Simulation summary

A neutral zinc vacancy defect in stannite ZnCu$_{2}$GeS$_{4}$ (simulation box of 32 atoms) was studied in BLYP+D3(BJ), where its calculated widest band gap in the vicinity of the Fermi level equals 0.764 eV and its calculated electronic gap between occupied and empty levels equals 0.000 eV. In the lab, undoped ZnCu2GeS4 (stannite, I-42m) shows a band gap of 2.25 eV (300 K, direct).

A 2D form of GaIn$_{3}$Se$_{3}$S (space group Pm, monoclinic) (1 ML) was studied in HSE06@PBE, where its VBM depth below vacuum equals 6.49 eV.